According to r2SCAN, NaIF6 (space group R-3, rhombohedral) has an average electron effective mass of 4.00 m_0.
According to r2SCAN, TaNbNi2B2 (space group Amm2, orthorhombic) has a compression modulus of 264 GPa.